First-principles data

formula & space group & system & method & average volume per atom [Å³/atom] \\
\hline
SrAl$_2$TiO$_6$ & P4/mmm & - & SCAN & 9.8 \\
Ca$_3$SiS & P3m1 & at 2 GPa & GGA-PBE & 26.6 \\